Crystal & Space group & Theory & Theoretical density [g/cm3] & Average nearest-neighbour interatomic distance [Å] & a [Å] & Lattice constant b [Å] & c lattice constant [Å] & Average distance from the Zr site to its 12 nearest neighbors [Å] \\
\hline
TiW$_2$ZrSi$_4$ & Pmm2 & DFT (LDA) & 8.522 & 2.568 & 2.967 & 7.949 & 5.114 & 2.841 \\